Relaxed structures from a DFT study of these cases:
- tris(acetylacetonato)ruthenium adsorbed on a full inhibitor layer of acetic acid (bound by AcOH → C2H3O2* + ½ H2; 7.6 per nm²) on bare Ru(0001)
- the reaction Ru(acac)3 → C15H20O6Ru* + H* (by C-H scission; Ru(acac)3 = tris(acetylacetonato)ruthenium) at a full inhibitor layer of acetic acid (bound by AcOH → C2H3O2* + ½ H2; 7.6 per nm²) on bare Ru(0001)
- the reaction Ru(acac)3 → Ru(acac)2* + acac* (Ru(acac)3 = tris(acetylacetonato)ruthenium) at a full inhibitor layer of acetic acid (bound by AcOH → C2H3O2* + ½ H2; 7.6 per nm²) on bare Ru(0001)
- the reaction [C2H3O2]* + Ru(acac)3 → acac* + [C2H3O2]Ru(acac)2* (Ru(acac)3 = tris(acetylacetonato)ruthenium) at a full inhibitor layer of acetic acid (bound by AcOH → C2H3O2* + ½ H2; 7.6 per nm²) on bare Ru(0001)
- tris(acetylacetonato)ruthenium adsorbed on a full inhibitor layer of acetic acid (bound by AcOH → C2H3O2* + ½ H2; 7.6 per nm²), less one molecule per cell, on bare Ru(0001)
- the reaction Ru(acac)3 → C15H20O6Ru* + H* (by C-H scission; Ru(acac)3 = tris(acetylacetonato)ruthenium) at a full inhibitor layer of acetic acid (bound by AcOH → C2H3O2* + ½ H2; 7.6 per nm²), less one molecule per cell, on bare Ru(0001)
- the reaction [C2H3O2]* + Ru(acac)3 → acac* + [C2H3O2]Ru(acac)2* (Ru(acac)3 = tris(acetylacetonato)ruthenium) at a full inhibitor layer of acetic acid (bound by AcOH → C2H3O2* + ½ H2; 7.6 per nm²), less one molecule per cell, on bare Ru(0001)
- the reaction Ru(acac)3 → Ru(acac)2* + acac* (Ru(acac)3 = tris(acetylacetonato)ruthenium) at a full inhibitor layer of acetic acid (bound by AcOH → C2H3O2* + ½ H2; 7.6 per nm²), less one molecule per cell, on bare Ru(0001)

They can include metastable forms and reference structures, such as a clean host or a free molecule. Learned potentials proposed many of the starting structures, and made any amorphous part.

A slab (C37H54O28Ru101, net moment 0.8 μB), relaxed in r2SCAN+rVV10 with the first 50 atoms held:
220
Lattice="13.485 0 0 -6.7425 11.6784 0 0 0 30" pbc="T T F"
Ru 0 1.557 6
Ru 2.697 1.557 6
Ru 5.394 1.557 6
Ru 8.091 1.557 6
Ru 10.788 1.557 6
Ru -1.349 3.893 6
Ru 1.348 3.893 6
Ru 4.045 3.893 6
Ru 6.742 3.893 6
Ru 9.439 3.893 6
Ru -2.697 6.229 6
Ru 0 6.229 6
Ru 2.697 6.229 6
Ru 5.394 6.229 6
Ru 8.091 6.229 6
Ru -4.046 8.564 6
Ru -1.349 8.564 6
Ru 1.348 8.564 6
Ru 4.045 8.564 6
Ru 6.742 8.564 6
Ru -5.394 10.9 6
Ru -2.697 10.9 6
Ru 0 10.9 6
Ru 2.697 10.9 6
Ru 5.394 10.9 6
Ru 1.348 0.779 8.126
Ru 4.045 0.779 8.126
Ru 6.742 0.779 8.126
Ru 9.439 0.779 8.126
Ru 12.136 0.779 8.126
Ru 0 3.114 8.126
Ru 2.697 3.114 8.126
Ru 5.394 3.114 8.126
Ru 8.091 3.114 8.126
Ru 10.788 3.114 8.126
Ru -1.349 5.45 8.126
Ru 1.348 5.45 8.126
Ru 4.045 5.45 8.126
Ru 6.742 5.45 8.126
Ru 9.439 5.45 8.126
Ru -2.697 7.786 8.126
Ru 0 7.786 8.126
Ru 2.697 7.786 8.126
Ru 5.394 7.786 8.126
Ru 8.091 7.786 8.126
Ru -4.046 10.121 8.126
Ru -1.349 10.121 8.126
Ru 1.348 10.121 8.126
Ru 4.045 10.121 8.126
Ru 6.742 10.121 8.126
Ru 0.004 1.563 10.246
Ru 2.69 6.223 10.245
Ru 5.39 6.225 10.25
Ru 4.048 8.565 10.241
Ru 6.746 8.563 10.247
Ru -5.394 10.897 10.247
Ru 5.397 10.906 10.241
Ru 2.703 1.554 10.257
Ru 5.4 1.553 10.258
Ru 8.092 1.554 10.255
Ru 10.791 1.56 10.26
Ru -1.349 3.894 10.258
Ru 1.351 3.896 10.254
Ru 4.052 3.89 10.251
Ru 6.747 3.897 10.259
Ru 9.44 3.893 10.269
Ru -2.707 6.228 10.258
Ru -0.005 6.23 10.254
Ru 8.088 6.227 10.261
Ru -4.046 8.557 10.254
Ru -1.354 8.565 10.261
Ru 1.349 8.567 10.251
Ru -2.7 10.894 10.26
Ru -0.004 10.897 10.26
Ru 2.7 10.902 10.259
Ru 5.424 7.8 12.245
Ru 1.351 0.743 12.284
Ru 6.775 0.749 12.299
Ru 4.071 0.787 12.302
Ru 9.489 0.788 12.311
Ru 12.142 0.773 12.286
Ru 0.037 3.11 12.293
Ru 2.68 3.122 12.291
Ru 5.395 3.084 12.295
Ru 8.099 3.12 12.295
Ru 10.819 3.139 12.307
Ru -1.373 5.445 12.288
Ru 9.39 5.45 12.328
Ru 1.336 5.481 12.298
Ru 4.045 5.45 12.282
Ru 6.688 5.483 12.32
Ru -2.71 7.794 12.308
Ru 0.023 7.773 12.289
Ru 2.735 7.805 12.276
Ru 8.066 7.796 12.276
Ru -4.093 10.124 12.306
Ru -1.375 10.094 12.307
Ru 1.341 10.134 12.299
Ru 4.074 10.088 12.289
Ru 6.731 10.092 12.254
O 1.355 0.532 14.341
O 6.94 0.565 14.348
O 12.027 0.714 14.338
O 8.141 3.269 14.329
O -1.459 5.32 14.34
O 4.135 5.473 14.338
O 0.171 7.634 14.343
O 2.968 7.935 14.335
O 9.784 0.808 14.376
O 4.201 0.936 14.375
O 5.321 2.882 14.351
O 0.259 3.085 14.352
O 2.498 3.132 14.355
O 11.014 3.321 14.389
O 9.109 5.299 14.424
O 6.371 5.552 14.419
O 1.293 5.695 14.366
O -2.649 7.954 14.372
O 4.149 9.834 14.365
O -1.498 9.886 14.362
O -4.261 10.28 14.386
O 1.285 10.283 14.376
C 10.916 0.763 14.936
C 4.794 1.897 14.937
C 1.378 3.079 14.932
C -1.918 4.312 14.939
C 8.548 4.289 14.948
C 0.782 6.699 14.929
C -2.042 8.904 14.942
C 3.573 8.864 14.936
C 0.749 11.276 14.94
C 5.228 5.48 14.96
H 7.912 8.113 14.967
C -4.82 11.261 14.951
H 6.758 9.476 15.172
H 6.201 7.821 15.295
C 7.043 8.48 15.518
C 10.948 0.74 16.435
C 4.899 1.888 16.435
C 1.373 3.034 16.432
C 8.372 4.235 16.438
C -1.804 4.344 16.434
C 0.886 6.809 16.423
C 3.644 8.79 16.427
C -1.943 8.876 16.438
C -4.867 11.306 16.446
C 0.745 11.335 16.438
C 5.152 5.447 16.461
H 5.941 2.046 16.71
H 7.517 3.603 16.663
H -0.771 4.542 16.701
H 1.085 7.844 16.693
H -0.901 9.016 16.72
H 2.489 0.456 16.793
H 7.932 0.6 16.755
H 4.548 0.945 16.847
H 11.932 1.026 16.802
H 10.177 1.398 16.834
H 0.494 2.501 16.789
H 2.274 2.557 16.803
H 4.316 2.714 16.843
H 1.353 4.058 16.81
H 5.669 4.562 16.827
H -2.412 5.171 16.804
H 4.11 5.417 16.774
H 1.683 6.17 16.8
H 8.957 7.218 16.8
H 3.555 7.759 16.763
H -2.316 7.935 16.831
H 4.568 9.228 16.798
H 2.809 9.348 16.85
H -0.287 11.309 16.787
H 4.004 11.403 16.778
H -5.888 11.489 16.782
H 11.362 3.409 16.886
H 9.251 3.771 16.885
H 8.237 5.227 16.863
H 5.652 6.312 16.9
H -0.065 6.522 16.874
H -2.523 9.7 16.856
H -4.509 10.381 16.886
H 1.291 10.503 16.871
C 7.294 8.497 16.994
C 8.35 7.751 17.52
O 6.492 9.233 17.667
H -3.156 6.301 18.442
H 9.381 0 18.901
C 8.737 7.702 18.87
C -3.546 6.892 19.267
H 0.874 2.088 19.413
H 4.335 5.435 19.39
H 2.452 1.324 19.543
H 2.663 6.044 19.549
O -5.996 11.087 19.507
H -2.761 7.558 19.632
O 4.795 10.464 19.552
O 5.489 7.609 19.744
Ru 6.462 9.362 19.662
C 3.627 9.962 19.694
H 1.533 10.519 19.682
C 2.52 10.977 19.729
C 4.22 7.525 19.81
O 8.173 8.312 19.829
C 3.321 8.603 19.812
C 3.683 6.125 19.925
H 2.271 8.351 19.891
C 1.53 1.533 20.089
H 9.67 6.229 20.092
C 0.869 0.235 20.464
H 2.597 11.557 20.652
H 1.752 2.152 20.955
H 3.681 5.826 20.977
O 6.358 9.47 21.652
C 0.463 0.019 21.791
C 6.651 10.525 22.312
H 0.656 0.818 22.493
C 6.378 10.423 23.785
H 5.318 10.211 23.944
H 6.936 9.579 24.194
H 6.649 11.33 24.32

A slab (C37H54O28Ru101, net moment 0.9 μB), relaxed in r2SCAN+rVV10 with the first 50 atoms held:
220
Lattice="13.485 0 0 -6.7425 11.6784 0 0 0 30" pbc="T T F"
Ru 0 1.557 6
Ru 2.697 1.557 6
Ru 5.394 1.557 6
Ru 8.091 1.557 6
Ru 10.788 1.557 6
Ru -1.349 3.893 6
Ru 1.348 3.893 6
Ru 4.045 3.893 6
Ru 6.742 3.893 6
Ru 9.439 3.893 6
Ru -2.697 6.229 6
Ru 0 6.229 6
Ru 2.697 6.229 6
Ru 5.394 6.229 6
Ru 8.091 6.229 6
Ru -4.046 8.564 6
Ru -1.349 8.564 6
Ru 1.348 8.564 6
Ru 4.045 8.564 6
Ru 6.742 8.564 6
Ru -5.394 10.9 6
Ru -2.697 10.9 6
Ru 0 10.9 6
Ru 2.697 10.9 6
Ru 5.394 10.9 6
Ru 1.348 0.779 8.126
Ru 4.045 0.779 8.126
Ru 6.742 0.779 8.126
Ru 9.439 0.779 8.126
Ru 12.136 0.779 8.126
Ru 0 3.114 8.126
Ru 2.697 3.114 8.126
Ru 5.394 3.114 8.126
Ru 8.091 3.114 8.126
Ru 10.788 3.114 8.126
Ru -1.349 5.45 8.126
Ru 1.348 5.45 8.126
Ru 4.045 5.45 8.126
Ru 6.742 5.45 8.126
Ru 9.439 5.45 8.126
Ru -2.697 7.786 8.126
Ru 0 7.786 8.126
Ru 2.697 7.786 8.126
Ru 5.394 7.786 8.126
Ru 8.091 7.786 8.126
Ru -4.046 10.121 8.126
Ru -1.349 10.121 8.126
Ru 1.348 10.121 8.126
Ru 4.045 10.121 8.126
Ru 6.742 10.121 8.126
Ru 0.005 1.564 10.245
Ru 4.051 3.89 10.25
Ru 2.688 6.225 10.245
Ru 5.389 6.226 10.249
Ru 4.049 8.565 10.241
Ru 6.747 8.562 10.247
Ru -5.394 10.898 10.248
Ru 5.397 10.906 10.239
Ru 2.703 1.553 10.258
Ru 5.4 1.553 10.259
Ru 8.092 1.553 10.255
Ru 10.79 1.561 10.26
Ru -1.35 3.894 10.259
Ru 1.351 3.897 10.255
Ru 6.747 3.896 10.257
Ru 9.44 3.892 10.268
Ru -2.707 6.228 10.257
Ru -0.005 6.23 10.255
Ru 8.088 6.228 10.26
Ru -4.047 8.557 10.252
Ru -1.353 8.565 10.26
Ru 1.35 8.567 10.252
Ru -2.7 10.894 10.26
Ru -0.004 10.897 10.261
Ru 2.7 10.902 10.259
Ru 5.428 7.8 12.247
Ru 1.35 0.744 12.286
Ru 6.775 0.748 12.299
Ru 4.069 0.786 12.305
Ru 9.489 0.787 12.312
Ru 12.143 0.774 12.281
Ru 0.036 3.112 12.294
Ru 2.678 3.121 12.29
Ru 5.393 3.083 12.295
Ru 8.097 3.117 12.291
Ru 10.818 3.14 12.31
Ru -1.375 5.446 12.289
Ru 4.041 5.449 12.278
Ru 9.387 5.448 12.326
Ru 1.335 5.482 12.299
Ru 6.685 5.481 12.319
Ru -2.71 7.794 12.304
Ru 0.024 7.774 12.289
Ru 2.739 7.806 12.282
Ru 8.064 7.797 12.277
Ru -4.093 10.123 12.305
Ru -1.375 10.096 12.307
Ru 1.344 10.134 12.3
Ru 4.078 10.089 12.286
Ru 6.732 10.089 12.254
O 1.334 0.523 14.347
O 6.935 0.563 14.35
O 12.033 0.725 14.326
O 5.309 2.884 14.35
O 8.135 3.253 14.323
O -1.463 5.329 14.345
O 4.113 5.474 14.328
O 0.178 7.641 14.343
O 9.789 0.808 14.384
O 4.188 0.938 14.379
O 0.253 3.089 14.356
O 2.491 3.133 14.355
O 11.01 3.33 14.397
O 9.1 5.284 14.419
O 6.347 5.536 14.414
O 1.295 5.7 14.368
O 2.985 7.949 14.35
O -2.634 7.95 14.364
O 4.193 9.833 14.357
O -1.495 9.888 14.367
O -4.293 10.266 14.384
O 1.29 10.285 14.376
C 10.927 0.777 14.932
C 4.765 1.91 14.939
C 1.373 3.085 14.934
C -1.933 4.328 14.947
C 8.544 4.271 14.942
C 0.791 6.708 14.93
C -2.021 8.894 14.939
C 3.603 8.877 14.94
C 0.742 11.271 14.939
C 5.202 5.503 14.955
C -4.891 11.223 14.952
H 8.669 8.228 15.434
H 6.951 8.716 15.365
H 7.419 7.009 15.466
C 7.666 8.019 15.806
C 10.993 0.78 16.43
C 4.837 1.929 16.438
C 1.374 3.052 16.434
C 8.369 4.209 16.431
C -1.849 4.376 16.445
C 0.91 6.824 16.423
C -1.92 8.836 16.434
C 3.678 8.843 16.432
C -5.066 11.186 16.439
C 0.724 11.32 16.438
C 5.112 5.571 16.452
H 7.436 3.692 16.643
H 5.886 1.957 16.73
H -0.819 4.577 16.73
H 1.065 7.868 16.691
H -0.941 9.189 16.748
H -6.132 11.124 16.672
H 7.98 0.548 16.765
H 11.932 1.222 16.758
H 10.145 1.321 16.848
H 0.488 2.538 16.802
H 2.273 2.567 16.802
H 4.368 2.841 16.808
H 1.369 4.08 16.801
H -2.469 5.201 16.801
H 4.093 5.348 16.763
H 1.738 6.22 16.788
H 5.375 6.576 16.792
H -2.081 7.817 16.778
H 3.404 7.866 16.818
H 4.679 9.108 16.771
H 2.982 9.58 16.833
H -0.31 11.377 16.776
H 4.229 11.429 16.793
H 2.049 0.431 16.878
H 4.355 1.052 16.868
H 11.311 3.445 16.899
H 9.175 3.608 16.853
H 5.81 4.882 16.919
H 8.379 5.196 16.889
H -0.019 6.493 16.888
H -2.681 9.481 16.877
H -4.566 10.335 16.892
H 1.2 10.445 16.87
C 7.605 8.083 17.295
H -4.01 7.112 17.465
O 6.561 8.61 17.795
C 8.657 7.52 18.042
H 2.729 11.607 18.743
H 3.321 5.454 19.137
H -2.87 6.349 19.303
H 1.352 1.373 19.392
C 8.709 7.362 19.423
O 4.74 10.159 19.405
O -6.001 10.494 19.581
C 2.573 11.011 19.643
H 2.785 0.418 19.74
C 3.522 9.848 19.652
H 1.531 10.7 19.701
O 5.061 7.308 19.82
Ru 6.273 8.917 19.766
C 3.797 7.378 19.914
C 3.039 8.562 19.899
C 3.097 6.053 20.023
C -3.621 6.627 20.041
H 1.97 8.46 20.032
H 2.018 6.16 20.119
C 1.85 0.787 20.168
O 7.832 7.766 20.265
H 9.496 5.726 20.536
C -5.768 11.301 20.542
H 2.8 11.657 20.495
H -3.163 7.25 20.812
H 3.487 5.505 20.883
H 2.07 1.431 21.017
O 5.928 9.189 21.716
C -6.25 11.185 21.85
C 6.406 10.178 22.365
H 0.798 0.277 22.545
C 6.008 10.216 23.813
H 4.919 10.256 23.887
H 6.326 9.293 24.299
H 6.436 11.067 24.339

A slab (C37H54O28Ru101, net moment 0.8 μB), relaxed in r2SCAN+rVV10 with the first 50 atoms held:
220
Lattice="13.485 0 0 -6.7425 11.6784 0 0 0 30" pbc="T T F"
Ru 0 1.557 6
Ru 2.697 1.557 6
Ru 5.394 1.557 6
Ru 8.091 1.557 6
Ru 10.788 1.557 6
Ru -1.349 3.893 6
Ru 1.348 3.893 6
Ru 4.045 3.893 6
Ru 6.742 3.893 6
Ru 9.439 3.893 6
Ru -2.697 6.229 6
Ru 0 6.229 6
Ru 2.697 6.229 6
Ru 5.394 6.229 6
Ru 8.091 6.229 6
Ru -4.046 8.564 6
Ru -1.349 8.564 6
Ru 1.348 8.564 6
Ru 4.045 8.564 6
Ru 6.742 8.564 6
Ru -5.394 10.9 6
Ru -2.697 10.9 6
Ru 0 10.9 6
Ru 2.697 10.9 6
Ru 5.394 10.9 6
Ru 1.348 0.779 8.126
Ru 4.045 0.779 8.126
Ru 6.742 0.779 8.126
Ru 9.439 0.779 8.126
Ru 12.136 0.779 8.126
Ru 0 3.114 8.126
Ru 2.697 3.114 8.126
Ru 5.394 3.114 8.126
Ru 8.091 3.114 8.126
Ru 10.788 3.114 8.126
Ru -1.349 5.45 8.126
Ru 1.348 5.45 8.126
Ru 4.045 5.45 8.126
Ru 6.742 5.45 8.126
Ru 9.439 5.45 8.126
Ru -2.697 7.786 8.126
Ru 0 7.786 8.126
Ru 2.697 7.786 8.126
Ru 5.394 7.786 8.126
Ru 8.091 7.786 8.126
Ru -4.046 10.121 8.126
Ru -1.349 10.121 8.126
Ru 1.348 10.121 8.126
Ru 4.045 10.121 8.126
Ru 6.742 10.121 8.126
Ru 0.002 1.566 10.24
Ru 2.704 1.556 10.248
Ru 8.093 1.552 10.243
Ru 4.051 3.892 10.245
Ru 6.745 3.897 10.249
Ru 2.688 6.222 10.242
Ru 1.347 8.563 10.249
Ru 4.045 8.564 10.243
Ru 6.76 8.555 10.229
Ru -5.393 10.896 10.246
Ru 5.395 10.909 10.244
Ru 5.401 1.554 10.252
Ru 10.794 1.561 10.253
Ru -1.347 3.901 10.259
Ru 1.35 3.897 10.251
Ru 9.442 3.897 10.254
Ru -2.708 6.228 10.285
Ru -0.01 6.227 10.259
Ru 5.392 6.224 10.252
Ru 8.098 6.233 10.283
Ru -4.046 8.546 10.276
Ru -1.355 8.561 10.254
Ru -2.699 10.897 10.251
Ru -0.002 10.895 10.251
Ru 2.698 10.9 10.253
Ru 5.418 7.792 12.247
Ru 6.778 0.748 12.284
Ru 1.352 0.753 12.263
Ru 4.073 0.792 12.292
Ru 9.491 0.784 12.296
Ru 12.144 0.777 12.282
Ru 0.042 3.11 12.292
Ru 2.685 3.123 12.278
Ru 5.395 3.086 12.288
Ru 8.096 3.103 12.263
Ru 10.82 3.134 12.29
Ru -1.364 5.434 12.321
Ru 4.045 5.449 12.276
Ru 1.336 5.481 12.297
Ru 6.687 5.453 12.313
Ru 0.02 7.771 12.29
Ru 2.728 7.801 12.27
Ru -4.073 10.147 12.296
Ru -1.366 10.107 12.283
Ru 1.34 10.134 12.295
Ru 4.052 10.096 12.275
Ru 6.736 10.096 12.259
Ru 9.387 5.39 12.382
Ru -2.66 7.821 12.361
Ru 7.99 7.853 12.396
H 9.354 7.041 13.183
O 1.367 0.57 14.297
O 6.949 0.585 14.33
O 12.035 0.691 14.332
O 5.322 2.887 14.346
O 8.103 3.098 14.281
O 2.531 3.158 14.336
O 11.039 3.24 14.345
O 4.159 5.489 14.322
O 0.188 7.644 14.342
O 2.94 7.944 14.32
H 5.923 8.007 14.275
C 6.932 8.519 14.253
H 6.617 9.61 14.256
O 4.078 9.868 14.344
O -1.437 10.023 14.326
O 9.791 0.792 14.356
O 4.199 0.946 14.365
O 0.296 3.085 14.353
O -1.459 5.251 14.409
O 6.399 5.486 14.392
O 1.296 5.697 14.363
O -2.472 8.043 14.434
O -4.222 10.331 14.362
O 1.289 10.301 14.376
O 9.124 5.081 14.483
C 10.919 0.717 14.921
C 4.784 1.908 14.931
C 1.419 3.122 14.926
C -1.872 4.19 14.948
C 5.257 5.469 14.939
C 0.786 6.702 14.927
C 3.509 8.898 14.918
C -4.788 11.317 14.913
C 0.771 11.31 14.929
C 8.513 4.082 14.952
C -1.975 9.074 14.958
H 9.124 7.279 15.344
C 7.33 8.346 15.74
C 8.444 7.587 16.121
C 10.925 0.648 16.418
C 4.876 1.899 16.429
C 1.434 3.146 16.426
C -1.694 3.996 16.424
C 8.236 3.969 16.422
C 5.193 5.5 16.432
C 0.872 6.795 16.422
C 3.542 8.834 16.406
C -2.005 9.202 16.45
C -4.828 11.377 16.394
C 0.809 11.417 16.426
H 7.327 3.387 16.541
H -1.231 3.026 16.579
O 6.562 8.917 16.586
H 2.323 0.65 16.726
H 8.045 0.675 16.691
H 5.928 1.911 16.708
H 0.963 7.838 16.715
H 3.654 7.8 16.719
H -1.856 10.242 16.726
H -5.865 11.321 16.728
H 3.626 11.446 16.731
H 11.939 0.583 16.807
H 10.419 1.526 16.819
H 0.803 2.35 16.819
H 4.422 2.804 16.829
H 2.447 3.039 16.8
H 1.03 4.099 16.763
H 4.154 5.483 16.757
H 1.719 6.224 16.796
H -2.895 6.308 16.761
H 5.674 6.402 16.807
H -2.962 8.85 16.826
H 2.593 9.199 16.795
H 4.357 9.428 16.8
H -4.285 10.554 16.833
H -0.208 11.452 16.808
H 4.398 1.018 16.851
H 9.04 3.415 16.909
H 10.825 3.992 16.917
H 5.729 4.655 16.854
H -1.084 4.777 16.862
H 8.126 4.943 16.883
H -0.052 6.406 16.855
H -1.209 8.594 16.881
H 1.331 10.581 16.882
C 8.731 7.16 17.414
C -3.446 6.481 17.683
H 9.877 5.548 18.224
H -2.855 7.124 18.344
O 7.975 7.252 18.458
O 5.077 7.509 18.748
Ru 6.68 8.736 18.668
O -5.211 9.94 18.773
H 3.229 5.878 18.925
O 5.525 10.354 19.007
H -2.694 10.695 18.994
H 9.903 0.305 19.07
H 2.98 0.391 19.235
C 4.012 7.818 19.365
C 4.365 10.284 19.545
C 3.078 6.675 19.652
H 2.035 6.99 19.651
C -3.418 11.135 19.685
C 3.643 9.112 19.77
C -4.585 10.2 19.856
C 3.753 11.607 19.909
H 11.28 0.654 20.114
H 2.68 9.215 20.254
H 3.308 6.268 20.641
O 6.679 8.39 20.634
H -2.923 11.352 20.629
H 3.091 11.517 20.77
C -4.888 9.708 21.126
C 7.539 8.849 21.451
H -4.247 10.025 21.938
H 7.6 7.316 22.923
C 7.366 8.382 22.868
H 6.323 8.499 23.166
H 8.008 8.92 23.561

A slab (C37H54O28Ru101, net moment 0.8 μB), relaxed in r2SCAN+rVV10 with the first 50 atoms held:
220
Lattice="13.485 0 0 -6.7425 11.6784 0 0 0 30" pbc="T T F"
Ru 0 1.557 6
Ru 2.697 1.557 6
Ru 5.394 1.557 6
Ru 8.091 1.557 6
Ru 10.788 1.557 6
Ru -1.349 3.893 6
Ru 1.348 3.893 6
Ru 4.045 3.893 6
Ru 6.742 3.893 6
Ru 9.439 3.893 6
Ru -2.697 6.229 6
Ru 0 6.229 6
Ru 2.697 6.229 6
Ru 5.394 6.229 6
Ru 8.091 6.229 6
Ru -4.046 8.564 6
Ru -1.349 8.564 6
Ru 1.348 8.564 6
Ru 4.045 8.564 6
Ru 6.742 8.564 6
Ru -5.394 10.9 6
Ru -2.697 10.9 6
Ru 0 10.9 6
Ru 2.697 10.9 6
Ru 5.394 10.9 6
Ru 1.348 0.779 8.126
Ru 4.045 0.779 8.126
Ru 6.742 0.779 8.126
Ru 9.439 0.779 8.126
Ru 12.136 0.779 8.126
Ru 0 3.114 8.126
Ru 2.697 3.114 8.126
Ru 5.394 3.114 8.126
Ru 8.091 3.114 8.126
Ru 10.788 3.114 8.126
Ru -1.349 5.45 8.126
Ru 1.348 5.45 8.126
Ru 4.045 5.45 8.126
Ru 6.742 5.45 8.126
Ru 9.439 5.45 8.126
Ru -2.697 7.786 8.126
Ru 0 7.786 8.126
Ru 2.697 7.786 8.126
Ru 5.394 7.786 8.126
Ru 8.091 7.786 8.126
Ru -4.046 10.121 8.126
Ru -1.349 10.121 8.126
Ru 1.348 10.121 8.126
Ru 4.045 10.121 8.126
Ru 6.742 10.121 8.126
Ru 0.003 1.567 10.239
Ru 2.703 1.556 10.246
Ru 8.094 1.551 10.246
Ru 4.052 3.892 10.247
Ru 6.745 3.896 10.249
Ru 2.689 6.221 10.243
Ru 1.347 8.562 10.249
Ru 4.045 8.564 10.243
Ru 6.76 8.555 10.228
Ru -5.393 10.897 10.246
Ru -2.7 10.896 10.249
Ru 5.395 10.908 10.242
Ru 5.402 1.555 10.253
Ru 10.792 1.561 10.252
Ru -1.346 3.901 10.259
Ru 1.35 3.897 10.251
Ru 9.442 3.897 10.253
Ru -2.707 6.228 10.286
Ru -0.011 6.227 10.259
Ru 5.392 6.223 10.251
Ru 8.099 6.234 10.282
Ru -4.046 8.546 10.277
Ru -1.355 8.561 10.253
Ru -0.002 10.897 10.251
Ru 2.699 10.901 10.253
Ru 5.418 7.792 12.247
Ru 6.78 0.748 12.291
Ru 1.352 0.754 12.262
Ru 4.071 0.792 12.286
Ru 9.494 0.783 12.304
Ru 12.146 0.776 12.273
Ru 0.041 3.11 12.294
Ru 2.686 3.122 12.278
Ru 5.395 3.085 12.293
Ru 8.095 3.103 12.263
Ru 10.821 3.134 12.287
Ru -1.364 5.434 12.322
Ru 4.045 5.448 12.278
Ru 1.336 5.483 12.295
Ru 6.687 5.454 12.309
Ru 0.019 7.773 12.289
Ru 2.729 7.801 12.272
Ru -4.074 10.147 12.297
Ru -1.367 10.108 12.28
Ru 1.342 10.135 12.288
Ru 4.052 10.095 12.274
Ru 6.736 10.097 12.256
Ru 9.386 5.39 12.381
Ru -2.661 7.822 12.363
Ru 7.99 7.852 12.396
H 9.353 7.042 13.185
O 1.369 0.577 14.297
O 6.95 0.574 14.349
O 12.057 0.694 14.314
O 4.191 0.938 14.348
O 8.102 3.095 14.279
O 2.531 3.171 14.335
O 11.038 3.239 14.339
O 4.166 5.491 14.326
O 0.183 7.649 14.343
O 2.939 7.944 14.326
H 5.91 8.019 14.272
C 6.926 8.514 14.251
H 6.628 9.609 14.256
O 4.072 9.871 14.344
O -1.439 10.028 14.323
O 9.812 0.791 14.376
O 5.322 2.875 14.361
O 0.295 3.103 14.359
O -1.471 5.255 14.415
O 6.406 5.497 14.386
O 1.294 5.704 14.359
O -2.473 8.048 14.437
O -4.228 10.333 14.364
O 1.286 10.289 14.355
O 9.122 5.079 14.484
C 10.951 0.735 14.921
C 4.783 1.889 14.93
C 1.418 3.183 14.925
C 5.267 5.488 14.938
C 0.777 6.704 14.927
C 3.481 8.915 14.921
C -4.787 11.324 14.913
C 0.755 11.279 14.931
C 8.517 4.076 14.951
C -1.902 4.2 14.95
C -1.972 9.079 14.959
H 9.138 7.31 15.357
C 7.316 8.335 15.74
C 8.444 7.598 16.129
C 11.017 0.693 16.418
C 4.835 1.842 16.43
C 1.436 3.311 16.421
C 8.233 3.948 16.418
C -1.793 4.019 16.435
C 5.198 5.518 16.431
C 0.847 6.783 16.424
C 3.452 8.912 16.41
C 0.803 11.306 16.431
C -4.815 11.397 16.395
H 7.161 3.808 16.521
C -1.991 9.206 16.45
H -1.258 3.091 16.618
O 6.532 8.892 16.582
H 8.52 0.012 16.733
H 2.393 0.651 16.711
H 0.747 4.092 16.722
H 4.335 6.101 16.737
H 0.967 7.82 16.729
H 2.629 9.541 16.744
H -1.725 10.219 16.738
H -5.851 11.398 16.737
H 6.781 0.284 16.831
H 4.666 0.826 16.781
H 12.036 0.859 16.76
H 10.343 1.437 16.842
H 5.795 2.214 16.78
H 4.05 2.48 16.835
H 8.714 3.042 16.794
H 2.435 3.569 16.764
H 5.059 4.499 16.795
H 1.67 6.18 16.802
H -2.86 6.386 16.804
H -0.093 6.416 16.839
H 3.288 7.906 16.779
H -2.984 8.956 16.818
H 4.387 9.3 16.799
H 0.681 10.301 16.831
H -4.308 10.555 16.841
H 3.967 11.384 16.758
H 1.107 2.376 16.878
H 10.699 3.923 16.864
H -1.28 4.846 16.911
H 6.098 5.935 16.874
H -1.277 8.503 16.881
H 8.539 4.817 16.984
C 8.73 7.181 17.424
C -3.423 6.561 17.719
H 9.942 5.637 18.287
H -2.865 7.247 18.362
O 7.955 7.245 18.456
O 5.048 7.452 18.718
Ru 6.632 8.704 18.658
H 3.147 5.839 18.802
O -5.279 9.935 18.77
O 5.45 10.298 19.008
H -2.796 10.75 18.998
H 10.448 0.534 19.138
H 2.863 0.429 19.254
C 3.977 7.736 19.334
C 4.292 10.204 19.548
C 3.069 6.569 19.607
H 2.031 6.873 19.737
C -3.523 11.174 19.695
C 3.583 9.021 19.751
C -4.677 10.222 19.86
C 3.697 11.514 19.976
H 2.616 9.102 20.23
H 2.681 11.406 20.349
H 3.401 6.075 20.525
O 6.622 8.357 20.624
H -3.03 11.39 20.64
H 11.066 0.273 20.758
C -4.993 9.741 21.132
C 7.454 8.855 21.449
H -4.376 10.084 21.951
H 7.397 7.327 22.928
C 7.262 8.409 22.871
H 6.238 8.622 23.185
H 7.958 8.893 23.553
